Q: What does DFT-PBEsol give for a neutral Cl vacancy in hexagonal LaCl<sub>3</sub> (periodic cell with 24 atoms)?
A: The net μ<sub>spin</sub> per cell is 1 μB and the largest local spin magnetic moment μ<sub>spin</sub> is 0.117 μB.

Q: What does revTPSS give for N incorporated on the O sublattice (site 1 of 2) in Rb<sub>3</sub>TaO<sub>8</sub> (I-42m, #121) (site fraction 1/16)?
A: The net μ<sub>spin</sub> per cell is 1 μB and the largest local spin magnetic moment μ<sub>spin</sub> is 0.464 μB.

Q: What does DFT-PBE give for F incorporated on the O sublattice (next to 3 Mg and 3 Zn) in ordered Mg<sub>0.75</sub>Zn<sub>0.25</sub>O (P2<sub>1</sub>/m, #11) (site fraction 1/16) (remark: doubtful)?
A: The net μ<sub>spin</sub> per cell is 0.101 μB and the largest local spin magnetic moment μ<sub>spin</sub> is 0.008 μB.

Task: estimate the DFT-PBEsol result for a neutral I vacancy in K<sub>3</sub>ClI<sub>2</sub> (C2/m, #12) (biaxially strained by +2.4% in the (11-20) plane (ordered-cell indices), supercell of 24 atoms).
Answer: net μ<sub>spin</sub> per cell 0.926 μB and largest local spin magnetic moment μ<sub>spin</sub> 0.017 μB